According to r2SCAN meta-GGA, InMnPd2 [Fm-3m] has an abs. cross section per particle volume (small sphere in water, 400–700 nm) of 29 μm²/μm³ and an abs. cross section per particle volume (small sphere in water, 700–1350 nm) of 5.4 μm²/μm³. According to r2SCAN meta-GGA, Pt3Sr2 [Cmce] has an abs. cross section per particle volume (small sphere in water, 400–700 nm) of 15 μm²/μm³ and an abs. cross section per particle volume (small sphere in water, 700–1350 nm) of 5.3 μm²/μm³. At the r2SCAN meta-GGA level, BiNbZr2 [P4/mmm] shows an abs. cross section per particle volume (small sphere in water, 400–700 nm) of 11 μm²/μm³ and an abs. cross section per particle volume (small sphere in water, 700–1350 nm) of 4.2 μm²/μm³. According to r2SCAN meta-GGA, Ca2Ge4Pt3Sc [P-4m2] has an abs. cross section per particle volume (small sphere in water, 400–700 nm) of 21 μm²/μm³ and an abs. cross section per particle volume (small sphere in water, 700–1350 nm) of 8.0 μm²/μm³. At the r2SCAN meta-GGA level, Ag5Ba2Ge3 [P-4m2] shows an abs. cross section per particle volume (small sphere in water, 400–700 nm) of 20 μm²/μm³ and an abs. cross section per particle volume (small sphere in water, 700–1350 nm) of 6.1 μm²/μm³.